Calculated properties

Task: estimate the r²SCAN+rVV10 result for an inhibitor layer of acetic acid (bound by AcOH + NH2* → C2H3O2* + NH3) on amorphous Si3N4 with 4.3 NH2 and 4.3 NH per nm² (1.16 nm² cell, 0.9 molecules per nm²) (remark: one patch of a glass that a learned potential made; the slab has a lower form).
Answer: highest occupied level of the slab (relative to vacuum) -4.59 eV and lowest unoccupied level of the slab (relative to vacuum) -0.73 eV

Task: estimate the r²SCAN+rVV10 result for an inhibitor layer of ethanol (bound by EtOH + OH* → C2H5O* + H2O) on a-Al<sub>2</sub>O<sub>3</sub> (7.2 OH/nm²) (1.11 nm² surface unit cell, packing density 0.9 molecules/nm²) (remark: one patch of a glass that a learned potential made; the slab has a lower form).
Answer: highest occupied level of the slab (relative to vacuum) -6.64 eV and lowest unoccupied level of the slab (relative to vacuum) -2.03 eV

Task: estimate the r²SCAN+rVV10 result for the etch step (*O)3Si(SH) + HF(g) + H2O(g) → (*O)3SiF + H2O(g) + H2S(g) (HF replacing SH, with H2O as the proton's relay) on α-cristobalite SiO<sub>2</sub>(101) surface with 4.9 single silanols/nm² (simulation cell of 1.63 nm²).
Answer: highest occupied level of the slab (after the step, with any gaseous product gone, relative to vacuum) -7.97 eV, lowest unoccupied level of the slab (after the step, with any gaseous product gone, relative to vacuum) -1.42 eV and change in the cell's outward dipole (after the step, with any gaseous product gone, from the surface before the step) 0.22 e Å

Task: estimate the HSE06//r²SCAN+rVV10 result for monoclinic HfO<sub>2</sub>(-111) bearing 2.3 terminal and 2.3 bridging OH groups per nm², after uptake of 1.5 HCl per nm² (surface area of 1.31 nm² per cell).
Answer: highest occupied level of the slab (relative to vacuum) -7.81 eV and lowest unoccupied level of the slab (relative to vacuum) -2.09 eV

Q: What does HSE06//r²SCAN+rVV10 give for initially bare Si(100), with buckled dimers (p(2×2)), after adsorbing 1.7 HBr per nm² (1.18 nm² cell) (remark: r2SCAN+rVV10 missed its lab check on level shifts)?
A: The highest occupied level of the slab (relative to vacuum) is -5.67 eV and the lowest unoccupied level of the slab (relative to vacuum) is -4.58 eV.

Task: estimate the r²SCAN+rVV10 result for initially unpassivated, dimerized diamond (100) in the symmetric (2×1) structure, after adsorbing 4.0 oxygen atoms per nm² (surface area of 1.01 nm² per cell) (remark: a rebuilt layer, which a real surface needn't reach; its electronic state is in doubt; r2SCAN+rVV10's magnetism here may be an artefact; this method missed its lab check on level shifts).
Answer: highest occupied level of the slab (relative to vacuum) -7.03 eV and lowest unoccupied level of the slab (relative to vacuum) -5.10 eV

Q: What does HSE06//r²SCAN+rVV10 give for the clean p(2×2)-reconstructed Ge(100) surface with asymmetric (buckled) dimers after uptake of 9.4 O atoms/nm² (surface area of 1.28 nm² per cell) (remark: a rebuilt layer, which a real surface needn't reach; r2SCAN+rVV10 missed its lab check on level shifts)?
A: The highest occupied level of the slab (relative to vacuum) is -5.87 eV and the lowest unoccupied level of the slab (relative to vacuum) is -4.40 eV.

Task: estimate the r²SCAN+rVV10 result for the reaction NH2* + aniline → NHPh* + NH3 (surface group's replacement) on amorphous Si2N2O with 1.7 NH2, 3.4 OH and 3.4 NH per nm² (in-plane supercell area of 1.18 nm²) (remark: one patch of a glass that a learned potential made).
Answer: highest occupied level of the slab (before the step, relative to vacuum) -5.58 eV and lowest unoccupied level of the slab (before the step, relative to vacuum) -1.15 eV

Task: estimate the r²SCAN+rVV10 result for (10-14) CoCl<sub>2</sub> with one additional CoCl<sub>2</sub> unit (surface area of 1.49 nm² per cell).
Answer: highest occupied level of the slab (relative to vacuum) -6.52 eV and lowest unoccupied level of the slab (relative to vacuum) -5.66 eV

Task: estimate the r²SCAN+rVV10 result for hydroxylated monoclinic ZrO2(-111), with 4.5 bridging OH per nm², after replacing 4.5 OH per nm² by Br (1.33 nm² cell).
Answer: highest occupied level of the slab (relative to vacuum) -7.16 eV and lowest unoccupied level of the slab (relative to vacuum) -3.79 eV

Q: What does r²SCAN+rVV10 give for the etch step (*Si)GeH3 → *SiH + GeH2(g) (GeH2 leaving; once the site has reacted with 2 H2) on Si0.5Ge0.5(100)-(2×1), with one H on each dimer atom (at the Ge that starts bonded to H at 1.53, H at 1.53, H at 1.54 and Si at 2.39 Å, whose 1.53 Å bond breaks, whose 2.39 Å bond breaks, 1.22 nm² cell) (remark: its k-points omit Γ, so the gap may be too wide; one random arrangement of the alloy)?
A: The highest occupied level of the slab (before the step, relative to vacuum) is -5.09 eV and the lowest unoccupied level of the slab (before the step, relative to vacuum) is -3.30 eV.

Q: What does r²SCAN+rVV10 give for ZnCl<sub>2</sub>(100) (δ polymorph) (surface area of 1.82 nm² per cell)?
A: The highest occupied level of the slab (relative to vacuum) is -7.20 eV and the lowest unoccupied level of the slab (relative to vacuum) is -3.38 eV.

Q: What does r²SCAN+rVV10 give for monolayer MoS2, after adsorbing 5.7 O per nm² (1.40 nm² cell) (remark: a rebuilt layer, which a real surface needn't reach)?
A: The highest occupied level of the slab (relative to vacuum) is -7.52 eV and the lowest unoccupied level of the slab (relative to vacuum) is -6.92 eV.

Task: estimate the r²SCAN+rVV10 result for the (101) surface of anatase TiO<sub>2</sub>, initially clean, following adsorption of 5.2 HF nm⁻² (surface area of 1.16 nm² per cell).
Answer: highest occupied level of the slab (relative to vacuum) -7.85 eV and lowest unoccupied level of the slab (relative to vacuum) -5.11 eV

Q: What does r²SCAN+rVV10 give for the etch step PF3(g) → F (on 1 Al) + PF2 (on 1 Al and 1 N) (PF3 breaking its P-F bond) on (10-10) face of AlN with no preadsorbed species (simulation cell of 0.93 nm²)?
A: The highest occupied level of the slab (before the step, relative to vacuum) is -5.84 eV, the lowest unoccupied level of the slab (before the step, relative to vacuum) is -2.73 eV and the change in the cell's outward dipole (with the products adsorbed, from the surface before the step) is -0.33 e Å.

Task: estimate the r²SCAN+rVV10 result for the etch step *GaF2 + HF(g) → *GaF2-F + H (on 1 F) (HF splitting its H-F bond) on fluorinated β-Ga2O3(010), with 2.9 terminal F and 8.7 bridging F per nm² (at a site with one Ga that starts bonded to F at 1.75, F at 1.99, O at 1.87, O at 1.87 and O at 2.05 Å, 1.37 nm² cell) (remark: the surface is metastable, as it has a lower form).
Answer: highest occupied level of the slab (before the step, relative to vacuum) -8.95 eV and lowest unoccupied level of the slab (before the step, relative to vacuum) -5.68 eV